Ti2Sb(001) [I4/mmm], 22.2 Å slab by PBE → calculated band gap 0.0 eV
ordered Hf0.5Zr0.5S2 [C2/m] by r2SCAN → calculated widest gap near the Fermi level 1.223 eV, calculated gap between filled and empty levels 1.223 eV
NiFeB, (010)-oriented slab, thickness ≈ 8 Å, indexed as {100} in the underlying tetragonal cell, Pd substituted for the outermost Fe by r2SCAN → density of states within about 0.2 eV of the Fermi level 0.508 states/eV per atom, spin polarisation near the Fermi level -36.83 %, largest spin moment on one atom 2.276 μB
B2 AgSc by PBE → density of states within about 0.2 eV of the Fermi level 0.860 states/eV per atom, mean Fermi velocity 4.311 10⁵ m/s